Formula; System; Theory; Remark; Mean ICOHP prior to modification of the retained back-bonds to Ni and Si neighbours, for surface Si later bound to 1 newly introduced F [eV]; Modified-surface average ICOHP of uncleaved back bonds to nickel and silicon, for surface silicon bound to 1 of the introduced fluorine atoms [eV]
initially clean NiSi(010) (Pnma setting, b the shortest axis) after adsorption of 7.1 F/nm²; 1.13 nm² surface cell; r²SCAN+rVV10; "a rebuilt layer, which a real surface needn't reach; from a provisional projection; the starting surface has a lower form"; -2.22; -2.41